DFT results

r2SCAN meta-GGA run on O vacancy with 2 H atoms added near the interface between HfO2 and GaN(0001), 0.8 Å deep in a-HfO2 on Ga-face GaN (0001), interface 1 (remark: one site in one model; includes a wider rearrangement of the stack; the same calculation in HSE06 missed its lab check) finished: ε(+2/0) − E_VBM, GaN = 2.05 eV
r2SCAN on r2SCAN+rVV10 geometries run on vitreous La2Si2O7, reaction La-O + H2S → La-SH + H-O of one molecule with one La-O bond, one typical reaction site, bond length 2.43 Å, first shell of the attacked La: 6 O, of the leaving O: 1 Si and 2 La at 116° and 136° to the bond (remark: the same calculation in r2SCAN+rVV10 missed its lab check on reaction energies; a learned potential made the glass; other bonds change too; the search is unsure in glasses with a metal; the attacked bond doesn't fully break) finished: reaction energy ΔE referenced to the isolated molecule and the bare glass, negative if favorable = 1.70 eV
r2SCAN+rVV10//rev-vdW-DF2 run on AlH3(N(CH3)3)/RuAl(110) (Al/Ru termination) (remark: the same calculation in rev-vdW-DF2 missed its lab check on binding energies; the slab's lower magnetic state isn't used) finished: harmonic-oscillator adsorption free energy at 10 Pa, 200 °C = -2.84 eV, harmonic-oscillator adsorption free energy at 10 Pa, 300 °C = -2.58 eV, harmonic-oscillator adsorption free energy at 10 Pa, 400 °C = -2.33 eV
rev-vdW-DF2 on r2SCAN+rVV10 geometries run on vitreous Na2Si2O5, reaction Si-O + HF → Si-F + H-O of one molecule with one Si-O bond, one scissile bond (1.57 Å, chosen for a low TS), attacked Si center bound to 4 O, leaving-group O to 1 Si and 3 Na at 94°, 99° and 127° to the scissile bond (remark: barely checked against measurements; a learned potential made the glass; other bonds change too; probably about 0.2 eV too low, to judge by coupled cluster on molecules; the search is unsure in glasses with a metal; the attacked bond doesn't fully break; a higher saddle may lie on the way) finished: TS energy (relative to the isolated molecule and bare glass) = -0.67 eV
HSE06+D3(BJ)//r2SCAN+rVV10 run on Fe_4/AlN(10-10) (clean surface), adsorbed without reacting with the surface (remark: the same calculation in r2SCAN+rVV10 missed its lab check; the flat form isn't level) finished: ΔE(upright or heaped − flat-lying) = 1.26 eV
dielectric-dependent r2SCAN hybrid on r2SCAN geometries run on boron arsenide (BAs) (space group F-43m, No. 216), cadmium on the boron sublattice at the B-core 90° Shockley partial dislocation, Burgers vector 1/6⟨112⟩, line along ⟨110⟩, glide plane (111), core structure: glide set, with the double-period reconstruction, one defect per 13.5 Å of line (remark: the same calculation in r2SCAN missed its lab check in Si) finished: defect–dislocation binding energy at midgap E_F, q = 0 at the core and q = -1 in the bulk, positive for attraction = 1.23 eV
optB86b-vdW run on a 5-layer stack of MoSe2 in AbA BcB CaC AbA CaC stacking, sites lettered from the bottom, anions in capitals (remark: not checked against measurements) finished: average electrostatic potential at the atoms of layer 2 relative to those of layer 1 (layers numbered from the bottom) = -41.9 mV, average electrostatic potential at the atoms of layer 3 relative to those of layer 2 (layers numbered from the bottom) = -52.3 mV, average electrostatic potential at the atoms of layer 4 relative to those of layer 3 (layers numbered from the bottom) = -49.6 mV, average electrostatic potential at the atoms of layer 5 relative to those of layer 4 (layers numbered from the bottom) = 39.3 mV
rev-vdW-DF2 run on SiH3CH3* → CH3* + SiH3* on Si-terminated TaSi2(10-12) with 3.9 N(CH3)2 nm⁻² preadsorbed, 1.53 nm² of surface per periodic cell (remark: this method missed its lab check on clean surfaces' barriers; the layer rearranges into a higher form than its reference, and a lower one may exist; only an estimate, as no saddle converged; the clean surface's value is doubtful) finished: ΔE_a,app (covered − clean), with gas-phase reference states = 1.69 eV
HSE06 hybrid DFT run on C substituting for Si close to the interface between SiO2 and 4H-SiC(11-20), depth 0.9 Å on the 4H-SiC side of interface 1, 3C+1O coordination (remark: one site in one model) finished: spin-only total magnetic moment of the supercell, charge state 0 = 0.00 μB, C–O bond length, the shortest bond of the C atom, in charge state 0 = 1.418 Å, IAO partial charge on C (charge state 0) = 0.28 e
DFT (PBEsol) run on fluorinated monoclinic ZrO2(-111), with 18.0 F per nm², band of the Zr-F stretch of F bonded to two Zr (mixed with the antisymmetric Zr-F stretch of F bonded to three Zr; the lower in wavenumber of 2 such; 3 modes per cell), cell covering 1.3 square nanometres (remark: not checked against measurements; less sure, as it couples to atoms that were held; rough, from few k-points) finished: per-cell infrared absorption intensity summed over x and y in the surface plane = 250 km/mol
HSE06-D3(BJ)//r2SCAN+rVV10 run on β-phase Si3N4(0001) with 6.0 Si-H and 6.0 NH per square nanometre, etch step (*N)2(*NH)SiH + HF(g) + HF(g) → (*N)(*NH)SiHF + *NH + HF(g) (HF breaking the Si-N back bond (to *N), with a second HF as the proton's relay), computational cell spanning 1.50 nm² in the surface plane (remark: r2SCAN+rVV10 missed its lab check on barriers; a better way to the gas may need less) finished: effective barrier (largest energy rise from an earlier to a later state along the pathway, including desorption) = 1.00 eV
TASK run on interstitial H near the interface of GeO2 on Ge(111), 2.9 Å into the Ge from interface 1, bonded to 1 Ge at charge +1, bonded to 1 Ge at charge -1 (remark: one site in one model; shallow levels aren't counted) finished: stable charge state q for E_F = E_V (Ge) = 0.00 e, stable charge state at the Ge CBM = -1 e
harmonic transition-state theory on rev-vdW-DF2 run on decomposition of surface-bound Pt(CH2CHCH2) to surface-bound Pt(CH2CCH2) and hydrogen adatom on Pt(111) (remark: this method missed its lab check on barriers) finished: decadic logarithm of the forward rate coefficient in s⁻¹ at 200 °C = 2.8, decadic logarithm of the forward rate coefficient in s⁻¹ at 300 °C = 4.6, decadic logarithm of the forward rate coefficient in s⁻¹ at 400 °C = 5.8, log₁₀(k_−1/s⁻¹), reverse step, per site with θ = 1 for each reacting adsorbate, T = 300 °C = 5.7
r2SCAN + one-dimensional multiphonon theory with HSE06 coupling run on quartz (silica) (space group P3_221, No. 154), defect pair of a boron dopant on a silicon site and the copper interstitial, total spin moment of 1 μB in the -1 charge state and 0 μB in the -2 charge state, with a metastable structure in the -1 charge state (remark: it has rearranged away from the named sites; one charge is never the lowest (negative U); the repulsion is overstated; such values missed their lab check badly, and real capture can be far faster) finished: σ_n(T = 300 K) for direct multiphonon capture of an electron at a defect of charge -1 = 3.2e-24 cm²
r2SCAN+rVV10 run on bare m-HfO2(-111) surface, etch step Cl2(g) → Cl (on 1 Hf and 1 O) + Cl (on 1 Hf), with the surface's Hf-O parted (Cl2 breaking its Cl-Cl bond), simulation cell with a 1.31 nm² cross-section parallel to the surface (remark: the saddle covers only a later part of the step) finished: zero-point energy correction to the activation barrier, relative to the adsorbed state = 0.01 eV, ΔZPE‡ (separated reactants → TS) = 0.04 eV
DD-PBE0 on HSE06 geometries run on α-alumina (space group R-3c, No. 167), defect pair of a hafnium dopant on an aluminum site and a vacancy on the aluminum sublattice, charge 0, spin 1, about C1 symmetry, nucleus: O with 4 Al at 1.85 to 2.10 Å, 5.55 Å from the atom with the most spin finished: ¹⁷O A_iso = -19.1 MHz, anisotropic ¹⁷O hyperfine coupling constant b (A∥ = a + 2b) = -11.3 MHz, oxygen-17 quadrupole coupling constant (QCC) = 3.38 MHz, spin density integrated over the atom's Voronoi cell = 0.127 electrons